Computed values

Calculations on a Si DB with three O nearest neighbours near the interface of SiO₂/4H-SiC, polar faces (4.6 Å into the amorphous SiO2 from interface 1, the Si face, (0001), of 4H-SiC against SiO2) with TASK (remark: one site in one model; the same calculation in HSE06 missed its lab check) yield a position of the +1/0 charge transition level relative to the valence-band maximum of 4H-SiC of 1.52 eV.